Simulation summary

With DFT-PBEsol, we obtain for a neutral At interstitial in RaCoO6At (space group P312) (27-atom cell, from the pure elements) a defect formation enthalpy ΔHf of 3.0 eV.

Calculations on a neutral gallium-on-indium antisite defect (site 1 of 4) in In₄Ga₂P₃As₃ (space group Pm, monoclinic) (24-atom supercell, referenced to the pure elements) with SevenNet-l3i5 (machine-learned potential) yield a defect formation enthalpy ΔHf of -0.3 eV.

With r2SCAN+D4, we obtain for a neutral zinc interstitial in Cd₂Zn₄S₃Se₃ (space group P3m1, trigonal) (48-atom supercell, referenced to the pure elements) (remark: doubtful: it includes the strain energy of another functional's geometry) a defect formation enthalpy ΔHf of 2.3 eV.

With DFT-HSE06, we obtain for a neutral N interstitial in SrPtGa (space group P-6m2) (24-atom cell, from the pure elements) (remark: doubtful: it includes the strain energy of another functional's geometry) a defect formation enthalpy ΔHf of -0.3 eV.

Calculations on a neutral aluminum-on-tungsten antisite defect (next to 12 Al) in TiW₂Al₅ (space group P4/mmm, tetragonal) (32-atom supercell, referenced to the pure elements) with DFT-HSE06 (remark: doubtful: it includes the strain energy of another functional's geometry) yield a defect formation enthalpy ΔHf of 0.3 eV.

Calculations on a neutral sulfur-site vacancy (site 2 of 3) in a sheet of TiSnS₃Se (36-atom supercell, referenced to the pure elements) with optB88-vdW (remark: doubtful: it includes the strain energy of another functional's geometry) yield a defect formation enthalpy ΔHf of 0.1 eV.

With r2SCAN+D3(BJ), we obtain for a neutral Ga vacancy (next to 1 As and 3 P) in In3Ga4P4As3 (space group R3m) (42-atom cell, from the pure elements) (remark: doubtful: it includes the strain energy of another functional's geometry) a defect formation enthalpy ΔHf of 4.4 eV.

Calculations on a neutral gallium-on-aluminum antisite defect in LaPdGa₂Al₄ (space group P4/mmm, tetragonal) (32-atom supercell, referenced to the pure elements) with DFT-HSE06 (remark: doubtful: it includes the strain energy of another functional's geometry) yield a defect formation enthalpy ΔHf of 0.2 eV.

Calculations on a neutral aluminum-on-titanium antisite defect in TiNbCo₄Al₂ (space group P4̄m2, tetragonal) (32-atom supercell, referenced to the pure elements) with MACE-MPA-0 (machine-learned potential) yield a defect formation enthalpy ΔHf of 0.1 eV.

Calculations on a neutral aluminum-site vacancy in SrMgIn₂Al (space group I4̄m2, tetragonal) (25-atom supercell, referenced to the pure elements) with DFT (LDA) (remark: doubtful: it includes the strain energy of another functional's geometry) yield a defect formation enthalpy ΔHf of 1.4 eV.

Calculations on a neutral aluminum-site vacancy (site 2 of 3) in Y₄PtAl₃ (space group Pmm2, orthorhombic) (32-atom supercell, referenced to the pure elements) with DFT-r2SCAN yield a defect formation enthalpy ΔHf of 1.9 eV.

With DFT-r2SCAN, we obtain for a neutral oxygen-site vacancy (site 4 of 4) in YLuTa₂O₈ (space group C2, monoclinic) (24-atom supercell, referenced to the pure elements) a defect formation enthalpy ΔHf of 6.7 eV.

With SevenNet-l3i5 (machine-learned potential), we obtain for a neutral germanium interstitial in Mg₈SiGe₃ (space group Pm3̄m, cubic) (24-atom supercell, referenced to the pure elements) a defect formation enthalpy ΔHf of 1.4 eV.

Calculations on a neutral copper-site vacancy in copper disulfide (space group R3̄m, rhombohedral) (supercell of 24 atoms, under copper-rich conditions) with DFT-PBEsol yield a defect formation enthalpy ΔHf of 0.7 eV.

Calculations on a neutral indium-site vacancy (site 1 of 5) in Ba₂AgIn₇ (space group P4̄m2, tetragonal) (30-atom supercell, referenced to the pure elements) with rev-vdW-DF2 (remark: doubtful: it includes the strain energy of another functional's geometry) yield a defect formation enthalpy ΔHf of 0.5 eV.

With DFT-r2SCAN, we obtain for a neutral titanium-site vacancy (site 1 of 2) in HfZr₂Ti₃N₆ (space group P2/m, monoclinic) (24-atom supercell, referenced to the pure elements) a defect formation enthalpy ΔHf of 2.2 eV.

With DFT-r2SCAN, we obtain for a neutral germanium-site vacancy (site 3 of 8) in SnGe₄ (space group Cm, monoclinic) (supercell of 30 atoms, under germanium-rich conditions) (remark: doubtful: a label or description may not fit the structure that was computed) a defect formation enthalpy ΔHf of 2.1 eV.

With DFT-PBEsol, we obtain for a neutral chromium-site vacancy (site 2 of 2) in CaCr₂HfO₆ (space group R3, rhombohedral) (40-atom supercell, referenced to the pure elements) a defect formation enthalpy ΔHf of 3.5 eV.

Calculations on a neutral aluminum interstitial in Sr₄MoAlO₈ (space group Cmmm, orthorhombic) (28-atom supercell, referenced to the pure elements) with DFT-r2SCAN yield a defect formation enthalpy ΔHf of 1.4 eV.

With DFT (LDA), we obtain for a neutral As vacancy (site 1 of 4) in GaAl7As4Sb4 (space group R3m) (48-atom cell, from the pure elements) (remark: doubtful: it includes the strain energy of another functional's geometry) a defect formation enthalpy ΔHf of 4.1 eV.

Calculations on a neutral Se-on-S antisite (site 2 of 2) in Pb7S3Se4 (space group C2/m) (28-atom cell, from the pure elements) with DFT (LDA) yield a defect formation enthalpy ΔHf of 0.2 eV.

With r2SCAN+SOC, we obtain for a neutral strontium-site vacancy in SrMg₂PtIn (space group I4mm, tetragonal) (25-atom supercell, referenced to the pure elements) (remark: doubtful: it includes the strain energy of another functional's geometry) a defect formation enthalpy ΔHf of 2.3 eV.

With DFT-r2SCAN, we obtain for a neutral Co vacancy in Rh3CoGa4 (space group P4/mmm) (32-atom cell, from the pure elements) (remark: doubtful) a defect formation enthalpy ΔHf of 0.3 eV.

Calculations on a neutral iridium-site vacancy (site 2 of 2) in Ti₆Ir₇Al₁₆ (space group Fm3̄m, cubic) (29-atom supercell, referenced to the pure elements) with MACE-MPA-0 (machine-learned potential) yield a defect formation enthalpy ΔHf of 3.4 eV.

With TM, we obtain for a neutral tellurium-site vacancy (site 3 of 3) in Pd₃AuTe₈ (space group C2/m, monoclinic) (36-atom supercell, referenced to the pure elements) (remark: doubtful: it includes the strain energy of another functional's geometry) a defect formation enthalpy ΔHf of 1.5 eV.

With DFT-r2SCAN, we obtain for a neutral sulfur-on-carbon antisite defect in MgSc₄C₂S (space group P6̄m2, hexagonal) (32-atom supercell, referenced to the pure elements) a defect formation enthalpy ΔHf of -2.2 eV.

Calculations on a neutral tin-site vacancy (next to 4 Se and 2 Te) in PbSnSeTe (space group Pmm2, orthorhombic) (32-atom supercell, referenced to the pure elements) with vdW-DF3-opt2 (remark: doubtful: it includes the strain energy of another functional's geometry) yield a defect formation enthalpy ΔHf of 1.5 eV.

Calculations on a neutral arsenic interstitial in InGa₃Al₂As₆ (space group P1, triclinic) (24-atom supercell, referenced to the pure elements) with DFT-r2SCAN yield a defect formation enthalpy ΔHf of 3.4 eV.

With vdW-DF-cx, we obtain for a neutral cadmium-on-zinc antisite defect in Cd₂Hg₃ZnS₆ (space group P3m1, trigonal) (48-atom supercell, referenced to the pure elements) (remark: doubtful: it includes the strain energy of another functional's geometry) a defect formation enthalpy ΔHf of 0.1 eV.

With DFT-PBEsol, we obtain for a neutral titanium-on-molybdenum antisite defect in Ti₅MoC₄Si₂ (space group P3m1, trigonal) (48-atom supercell, referenced to the pure elements) (remark: doubtful) a defect formation enthalpy ΔHf of -1.1 eV.

Calculations on a neutral germanium-site vacancy (site 3 of 11) in Ge₁₁Si (space group Pm, monoclinic) (supercell of 48 atoms, under silicon-rich conditions) with r2SCAN+SOC (remark: doubtful: it includes the strain energy of another functional's geometry) yield a defect formation enthalpy ΔHf of 2.8 eV.

Calculations on a neutral Sb-on-Ga antisite (site 2 of 4) in InGa4AlSb6 (space group Pm) (24-atom cell, from the pure elements) with SCAN+rVV10 (remark: doubtful: it includes the strain energy of another functional's geometry) yield a defect formation enthalpy ΔHf of 1.5 eV.